- BaNbO2N (space group #99): r2SCAN shifted to the HSE06 gap long-wavelength refractive index 2.28, high-frequency dielectric constant 5.19, refractive index n (λ = 589 nm) 2.35, static electronic birefringence 0.233, birefringence at 589 nm 0.254, Abbe number Vd 23
- PbTi(BO3)2 (space group #148): DFT (r2SCAN) theoretical minimum vertical band gap in the presence of SOC 2.86 eV
- HfZr2Ir2In3 (space group #38): DFT (r2SCAN) second-order elastic constant C11 168 GPa, second-order elastic constant C12 107 GPa, second-order elastic constant C13 106 GPa, second-order elastic constant C22 225 GPa, second-order elastic constant C23 107 GPa, second-order elastic constant C33 224 GPa
- CsSrMnBr5 (space group #15): r2SCAN+U+rVV10 shifted to the HSE06 gap long-wavelength refractive index 1.69, high-frequency dielectric constant 2.86, refractive index n (λ = 589 nm) 1.72, static electronic birefringence 0.017, birefringence at 589 nm 0.019, Abbe number Vd 34